DFT results

With r²SCAN+rVV10//rev-vdW-DF2, we obtain for the reaction Ru(dmbd)(CO)3(g) + 5/4 CH3OH(g) → Ru(s) + 5/4 dmbd(g) + 3/2 CO2(g) + 5/4 HCHO(g) (dmbd: 2,3-dimethylbutadiene) (remark: this method missed its lab check, putting depositions too far uphill) a reaction energy (electronic) of 0.65 eV, a reaction Gibbs energy at 200 °C with all gaseous species at partial pressures of 1 bar of -0.52 eV, a reaction Gibbs energy at 300 °C with all gaseous species at partial pressures of 1 bar of -0.73 eV and a reaction Gibbs energy at 400 °C with all gaseous species at partial pressures of 1 bar of -0.94 eV.
Calculations on Mo(s) formation from Mo(CH2CHCHCH2)3(g) and 12 H2O2(g) with 12 CO2(g) and 21 H2(g) as by-products with optB88-vdW//rev-vdW-DF2 (remark: this method missed its lab check, putting depositions too far uphill) yield a reaction energy (electronic) of -32.06 eV, a reaction Gibbs energy at 200 °C with all gaseous species at partial pressures of 1 bar of -47.30 eV, a reaction Gibbs energy at 300 °C with all gaseous species at partial pressures of 1 bar of -49.66 eV and a reaction Gibbs energy at 400 °C with all gaseous species at partial pressures of 1 bar of -52.05 eV.